DFT results

Cu4GaY5 (P4/mmm, No. 123), pressure: 4 GPa by DFT (r2SCAN) -> volumetric strain -4.887 %
InGaAl8As4P6 (Pm), +0.75% biaxial strain in the (001) plane by DFT (PBEsol) (remark: doubtful) -> CBM effective mass 0.34 m₀
BaO3Si (R-3m, No. 166) by DFT (PBEsol) -> ΔHf -2.88 eV/atom [measured: BaO3Si (P212121): formation enthalpy -389.18 kcal/mol (298 K)]
GaIn5N4Sb2 (Pmm2, No. 25) by DFT (LDA) -> volume per atom 19.4 Å3/atom
InAl6P7 (R3m), +1% uniaxial strain along [11-20] by DFT (PBEsol) -> CBM effective mass 0.34 m₀
Ba4LiO12Ta3 (Im-3m, No. 229) by SevenNet-0 (machine-learned potential) (remark: without LO-TO splitting) -> highest phonon wavenumber at q = 0 (without LO–TO splitting) 765 cm⁻¹
Al4Fe3 (I4/mmm, No. 139) by SOGGA -> ΔHf -0.29 eV/atom
Cu2LaNi2Y (P-3m1, No. 164) by DFT (r2SCAN) -> volume per atom 18.7 Å3/atom
LaPd (Cmcm, No. 63) by HISS -> density of electronic states g(E) within roughly 0.2 eV on either side of the Fermi level 0.575 states/eV per atom, mean Fermi velocity ⟨vF⟩ 5.810 10⁵ m/s
NiPd2Sn (P4/nmm, No. 129) by DFT (PBEsol) -> K0 182 GPa
C14H4S12 (P-1, No. 2) by r2SCAN+D3(BJ) -> ΔHf 0.23 eV/atom
GaI4Na3 (I4/mmm, No. 139), uniaxially strained by -1.5% along [110] by hybrid DFT (HSE06) -> mean transverse strain ε_trans 0.257 %